Compound  Space group  Functional  Result
Sr2Pb2Cu3CmO8  P2/m  r2SCAN  hole mass along the b-axis 0.62 m_0; effective mass of holes in the a direction 0.64 m_0
K₃Bi₂ScS₆  C2/m, No. 12  r2SCAN+rVV10  calculated band gap 2.28 eV